- amorphous SiO$_2$ surface bearing 4.1 OH groups per nm², reaction O-H* + O-SnBr3* → (O)2SnBr2* + HBr (later ligand exchange; following O-H* + SnBr4 → O-SnBr3* + HBr; the grafted Sn is bonded to one O of the surface), lateral cell area of 1.45 nm²: transition-state theory on r²SCAN+rVV10 (remark: this method missed its lab check on barriers; one patch of a glass that a learned potential made) base-10 logarithm of the barrier-crossing rate constant in s⁻¹ at 100 °C -2.1, base-10 logarithm of the barrier-crossing rate constant in s⁻¹ at 200 °C 0.9, base-10 logarithm of the barrier-crossing rate constant in s⁻¹ at 300 °C 2.9, base-10 logarithm of the barrier-crossing rate constant in s⁻¹ at 400 °C 4.3
- diamond cubic Si [Fd$\bar{3}$m], Bi–vacancy pair (E center), charge +1, spin 1, about Cs symmetry, nucleus: Si with 3 Si at 2.34 to 2.36 Å and 1 Bi at 2.74 Å, 4.5 Å from the atom with the most spin, mean of 2 alike: DD-PBE0 on HSE06 geometries (remark: the ground state is unsure; the isotropic part lacks core polarization) isotropic part of the ²⁹Si hyperfine tensor -24.3 MHz, axial spin-dipolar term b of the ²⁹Si A-tensor (A∥ = a$_{iso}$ + 2b) -6.52 MHz
- short-circuited Ir(111)/Hf$_{0.5}$Zr$_{0.5}$O$_2$(111)/Ir(111) capacitor with the film in the ferroelectric Pca2_1 phase, 6 cation planes thick, ordered alloy, fcc Ir strained to fit the film, abrupt single-domain model, polarization counted from cubic fluorite, with 1 O removed for each outermost cation at its top interface, polarized toward the top interface: PBEsol on r²SCAN+rVV10 geometries (remark: not checked against measurements; includes any change in the interface's reconstruction) uncorrected oxygen removal energy at the stoichiometric interface with respect to O$_2$ at 0 K 3.51 eV per O removed
- C replacing O, plus added H, near the interface of an amorphous HfO$_2$ layer on amorphous InGaZn$_4$O$_7$, in the amorphous InGaZn$_4$O$_7$, 6.2 Å away from interface 1: TASK (remark: one site in one model; shallow levels aren't counted; includes a wider rearrangement of the stack) Fermi-level-independent charge state in the band gap of amorphous InGaZn$_4$O$_7$ 7 e
- HCOOH* → HCOO* + H* on Mo(110) already carrying 5.3 × 10¹⁴ I adatoms/cm², lateral cell area: 1.12 nm²: RPBE//rev-vdW-DF2 (remark: the layer rearranges into a higher form than its reference, and a lower one may exist; the reactant is unbound in this method, so this means little; the top lies below the separated reactants or products) energy barrier for the surface reaction from the adsorbed initial state -0.02 eV
- intermediate of the gas-phase protolysis PtCl2(CO)2 + CH3C(O)OH → Pt(CH3C(O)O)Cl(CO)2 + HCl, spin singlet, having only the reactant's H-O and the product's Pt-O among the reacting bonds: ωB97X-D3(BJ) entropy relative to the separated reactants at 298 K and 1 bar -167.2 J/(mol K), Σq_Hirshfeld (atoms of reactant 1) -0.08 e
- In-Zn-O in the amorphous phase (In:Zn at. ratio 1:2), O atom (bonded to 2 In and 2 Zn; 3.31 Å from the defect) at an O vacancy (charge +2; the missing O was bonded to 1 In and 3 Zn; nearest metals Zn at 1.6 Å, Zn at 2.2 Å, Zn at 2.2 Å, In at 3.2 Å and In at 3.3 Å): DFT (r2SCAN) (remark: not checked against measurements; a learned potential made the glass; includes a lasting rearrangement of the glass; without the cell's charged background, about 0.2 eV higher per unit of positive charge; with the core hole its sign may differ) initial-state O 1s core-level shift (CLS) from the mean O binding energy in the defect-free film 0.05 eV, initial-state contribution to the O 1s binding energy shift, referenced to the same atom with no defect present 0.14 eV
- amorphous-phase InGaZnO$_4$, H atom (neighbours Zn at 1.65 Å (which has 3 O), Ga at 1.73 Å (3 O); nearest O at 2.48 and 2.84 Å) at an O vacancy holding one H (charge 0; as H on metal; the missing O was bonded to 2 Ga and 1 Zn; nearest metals Ga at 1.7 Å, Ga at 1.8 Å, Zn at 2.0 Å, Zn at 3.8 Å and In at 3.8 Å): DFT (r2SCAN) (remark: a learned potential made the glass; it may ionize in a larger cell; this form is never the stable one in HSE06) l = 0 component of the spin population in the atom's PAW augmentation sphere 0.061 electrons